[LAK ΔSCF on r2SCAN geometries] amorphous oxide with a metal composition of In:Ga:Zn = 2:1:1, O atom (of a hydroxyl; neighbours Ga at 1.98 Å (which has 4 O), Zn at 2.26 Å (5 O), In at 2.28 Å (6 O); H at 1.016 Å; 1.02 Å from the defect) at interstitial H (charge +1; as a hydroxyl; nearest metals Ga at 2.3 Å, Zn at 2.5 Å, In at 2.7 Å, Ga at 2.7 Å and Zn at 2.8 Å) (remark: a learned potential made the glass; without the cell's charged background, about 0.2 eV higher per unit of positive charge): core-electron binding energy shift ΔCEBE of O 1s from the O mean in the defect-free film = 1.56 eV
[r2SCAN+rVV10] bare TiN(100), bis(ethylcyclopentadienyl)ruthenium adsorbed on a full inhibitor layer of acetylacetone (enol) (bound by Hacac → C5H7O2* + ½ H2; 3.4 per nm²), 1.78 nm² cell (remark: not checked against measurements; its electronic state is in doubt): non-dissociative adsorption energy (negative if bound) = -0.61 eV
[DD-RSH-CAM] h-BN (space group P63/mmc), Er on B's site: lowest stable defect charge state = -1 e
[HSE06 hybrid DFT] V_Ge near the fully strained Si0.5Ge0.5/Si(001) heterointerface, Si0.5Ge0.5 side of interface 1, d = 3.5 Å, NN = 2 Ge + 2 Si (remark: one site in one model; a nearby site is lower; a lower state of another sort isn't counted; this method missed its lab check): effective correlation energy U (negative for negative-U behavior), charge state -1 = 0.10 eV
[r2SCAN+rVV10] Ir(111)-(2×2)-O (θ = 1/4, fcc sites), surface Ir atom (bonded to O and 9 Ir, and to B of the adsorbate; 1.1 Å below the adsorbate-free surface's top heavy atom) beside intact adsorbed BH3, adsorption density 0.98 nm⁻² (remark: at best metastable, as a reacted form is lower): bond distance R(Ir–O) = 2.06 Å, minimum Ir–Ir bond length = 2.67 Å, d_max(Ir–Ir) = 2.79 Å, distance from surface Ir to the bonded B atom of the adsorbate = 2.06 Å
[r2SCAN on r2SCAN+rVV10 geometries] La substituting for Hf paired with an O vacancy at the 180° domain wall on (010) in polar orthorhombic (Pca2₁) HfO2, with tetragonal displacements inverted across the wall and no slip of the polar layers, giving local Pbca order, defect associate of charge +1 occupying (0, 0, 0) and (-0.25, -0.25, -0.25) in reduced coordinates of the nonpolar parent, 3-fold coordinated oxygen site, 53 Å² of wall per associate (remark: not checked against measurements; the defect changes its form as the wall passes; uncorrected for its images' field, which can attract the wall): abs(ΔE) between the two domains = 1.243 eV
[HSE06 on r2SCAN geometries] amorphous InGaZnO4, O atom (bonded to 1 In and 2 Zn; 3.10 Å from the defect) at interstitial H (charge +1; as a hydroxyl; nearest metals Zn at 2.4 Å, Zn at 2.5 Å, Zn at 2.5 Å, In at 2.7 Å and Ga at 2.9 Å) (remark: such values missed their lab check; a learned potential made the glass): C_Q(¹⁷O) = 5.24 MHz
[transition-state theory on rev-vdW-DF2//r2SCAN+rVV10] a-SiO2 slab with 4.1 surface OH per nm², Mo(CO)6 adsorbed on a full inhibitor layer of acetic acid (bound by AcOH + OH* → C2H3O2* + H2O; 3.4 per nm²), less one molecule per cell,, slab cell with a surface area of 1.45 nm² (remark: not checked against measurements; one patch of a glass that a learned potential made; the slab has a lower form; with estimated vibrations): molecular desorption activation energy from the local Arrhenius slope at 250 °C = 0.40 eV, log10 of the first-order rate constant for molecular desorption in s⁻¹ at 150 °C = 11.7, log10 of the first-order rate constant for molecular desorption in s⁻¹ at 250 °C = 12.6
[r2SCAN+rVV10] wurtzite Ga0.75Sc0.25N with Y on 12.5% of the cation sites, stress-free, one quasi-random Ga30Sc12Y6N48 cell, single domain: clamped-ion piezoelectric coefficient e33 = -0.81 C/m2, internal-strain contribution to the piezoelectric constant e33 = 3.04 C/m2, clamped-ion C33 = 339 GPa
[rev-vdW-DF2] H-passivated Si(111) surface with one H bonded to each top-layer Si, band of the twist of CH2 bonded to C and N (3 modes per cell) at the reacting site after the step Si-H* + Hf(NEtMe)4 → Si-Hf(NEtMe)3* + HNEtMe, A_cell = 1.2 nm² (remark: not checked against measurements; the product may have lower forms): IR band intensity per simulation cell (electric field along the surface normal) = 1.6 km/mol
[transition-state theory on rev-vdW-DF2//r2SCAN+rVV10] bare ruthenium(0001), reaction RuO4 → RuO3* + O* at a full inhibitor layer of butyl(dimethylamino)dimethylsilane (bound by SiMe2(nBu)(NMe2) → SiC8H20N* + ½ H2; 1.9 per nm²), less one molecule per cell,, 1.57 nm² supercell, gas pressure 10 Pa (remark: not checked against measurements; an unconfirmed saddle; with estimated vibrations): log10 of the reaction probability per surface collision at 250 °C = 0.0
[HSE06 (relaxed in HSE06) + transition-state theory with r2SCAN prefactors] O vacancy in amorphous Ga–Zn–O with a cation ratio Ga:Zn of 5:1, simulation cell of 174 atoms, sample ID 6 (remark: a learned potential made the glass; not checked against measurements): log10 D (cm²/s) at 100 °C, q = +2 = -26.4, log10 D (cm²/s) at 200 °C, q = +2 = -20.8, log10 D (cm²/s) at 300 °C, q = +2 = -17.2, log10 D (cm²/s) at 400 °C, q = +2 = -14.6
[r2SCAN+rVV10] bare W(110), reaction HfCp2Cl2 → Hf(C5H5)2Cl* + Cl* (HfCp2Cl2 = dichlorobis(cyclopentadienyl)hafnium) at a full inhibitor layer of aniline (bound by aniline → C6H6N* + ½ H2; 2.0 per nm²), less one molecule per cell,, 1.48 nm² cell: atoms-in-molecules (AIM) charge of the reacting Hf atom at the transition state = 1.86 e, atoms-in-molecules (AIM) charge of the reacting Cl atom at the transition state = -0.69 e
[HSE06 on r2SCAN geometries] amorphous oxide with a metal composition of In:Ga:Zn = 1:3:2, Zn atom (bonded to 4 O and 1 H; to 4 O without the defect; 1.82 Å from the defect) at an O vacancy holding two H (charge +2; as one H on metal and a hydroxyl; the missing O was bonded to 2 Ga and 1 Zn; nearest metals Ga at 1.7 Å, Zn at 1.9 Å, Ga at 2.5 Å, Ga at 3.1 Å and In at 3.5 Å) (remark: such values missed their lab check; a learned potential made the glass): ⁶⁷Zn quadrupolar coupling constant C_Q = 14.1 MHz
[scalar-relativistic MP2] an isolated pair of neutral Sb and Au atoms, lowest electronic state found, relative to the separate atoms (remark: not checked against measurements): interaction energy at a separation of 1.5 Å = 35.04 eV, interaction energy at a separation of 1.6 Å = 21.33 eV, interaction energy at a separation of 1.8 Å = 6.677 eV, interaction energy at a separation of 2 Å = 0.664 eV, interaction energy at a separation of 2.2 Å = -1.586 eV, interaction energy at a separation of 2.4 Å = -2.198 eV
[LAK on r2SCAN geometries] amorphous oxide with a metal composition of In:Ga:Zn = 1:1:2, Zn atom (bonded to 4 O; to 5 O without the defect; 2.38 Å from the defect) at an O vacancy (charge +2; the missing O was bonded to 1 In, 1 Ga and 2 Zn; nearest metals Zn at 2.4 Å, Zn at 2.4 Å, Ga at 2.6 Å, Zn at 3.3 Å and Ga at 3.4 Å) (remark: such values missed their lab check; a learned potential made the glass; includes a lasting rearrangement of the glass): ⁶⁷Zn quadrupolar coupling constant C_Q = -23.2 MHz
[r2SCAN+rVV10] clean (-111) facet of monoclinic ZrO2, reaction SiMe3(NMe2) → SiMe3* + NMe2* (dissociative adsorption), lateral cell area of 1.33 nm²: product-state bond length of the newly formed Si–O bond = 1.69 Å, product-state bond length of the newly formed N–Zr bond = 2.12 Å
[HSE06 hybrid DFT] 4H-SiC (space group P63mc), O on C's site next to O on C's site, 4H polytype, charge +1, spin 1/2, on the hexagonal site of C and the hexagonal site of C, about C1 symmetry, nucleus: C with 4 Si at 1.87 to 1.89 Å, 1.87 Å from the atom with the most spin (remark: this charge is never the stable one): ¹³C isotropic hyperfine parameter a_iso = 35.9 MHz, dipolar ¹³C hyperfine coupling constant T (A∥ = a_iso + 2T) = 5.63 MHz, net unpaired spin inside the atomic Voronoi polyhedron = 0.066 electrons, N_s↑ − N_s↓ in the atom's PAW sphere = 0.006 electrons, p-projected spin magnetization within the atom's PAW sphere = 0.025 electrons
[HSE06 hybrid DFT] α-GaN, Ga monovacancy paired with a Sn substitutional on Ga, charge -1, spin 1/2, about C1 symmetry, nucleus: N with 4 Ga at 1.94 to 1.96 Å, 2.97 Å from the atom with the most spin, the lower in isotropic coupling's size of 2 such: smallest-magnitude principal value of the ¹⁴N hyperfine tensor = 3.14 MHz, principal component of A(¹⁴N) with the second-largest magnitude = 3.14 MHz, ¹⁴N hyperfine A-tensor eigenvalue with the largest absolute value = 8.98 MHz, core contribution to A_iso(¹⁴N) = -1.81 MHz
[PBEsol on rescaled r2SCAN geometries] RhSi (space group P213), free-standing 0.54 nm thick (111) film, 8 atomic layers, unlike faces with the top one Rh-terminated and cut 0.81 Å above the next Si layer: electronic density of states at the Fermi energy, N(E_F) = 0.788 states/(eV atom)
[LAK on r2SCAN geometries] amorphous In-Ga-O with In:Ga = 1:1, Ga atom (with a share of the trapped electrons; neighbours O at 1.86, 1.88, 1.98 and 2.05 Å; nearest metal In at 2.70 Å; 3.07 Å from the defect) at an O vacancy holding one H (charge -1; as H on metal; the missing O was bonded to 4 In; nearest metals In at 2.1 Å, In at 2.3 Å, In at 2.3 Å, In at 2.6 Å and Ga at 3.1 Å) (remark: such values missed their lab check; a learned potential made the glass; it may ionize in a larger cell; metals trap two of the electrons, and in HSE06 such forms are almost never as stable as charge +1; the sign means little, as η is near 1): ⁷¹Ga quadrupolar coupling constant C_Q = 17.6 MHz, EFG asymmetry parameter η = 0.94
[r2SCAN-D4//ωB97X-D3(BJ)] gas-phase dissociative ionization e⁻ + SiCl2(NMe2) → SiCl2 + NMe2⁺ + 2 e⁻ (remark: not checked against measurements; a ground state's spin is unsure; the ion is taken intact, though it has a lower isomer): 0 K thermochemical threshold energy = 10.94 eV
[r2SCAN+rVV10] a free-standing (100) film of 6 cation layers cut from rutile (P42/mnm) TiO2, 2×2 cell, with 3 HCl taken up on each face per 54 Å² cell (remark: not checked against measurements; sensitive to the arrangement of H): mean bond length of Cl bound to 1 cation (at the face with the higher vacuum level) = 2.33 Å, mean Bader charge of Cl bound to 1 cation (at the face with the higher vacuum level) = -0.58 e, mean M–(μ_2-Cl) bond distance on the face with the higher vacuum energy level = 2.42 Å, avg. Cl Bader charge (bound to 2 cations, higher-E_vac face) = -0.58 e, mean M–(μ_2-O) bond distance on the face with the higher vacuum energy level = 1.83 Å, avg. O Bader charge (bound to 2 cations, higher-E_vac face) = -1.06 e
[RPBE//r2SCAN+rVV10] a-HfO2 surface prepared with 6.7 OH per nm² and then dosed to an uptake of 0.8 HF per nm², removal of one surface atom as H2O(g), A = 1.20 nm² per surface cell (remark: not checked against measurements; a rebuilt layer, which a real surface needn't reach; an upper bound; one patch of a glass that a learned potential made): energy of removal at the most favourable site found, using surface ligands where any are needed = 0.37 eV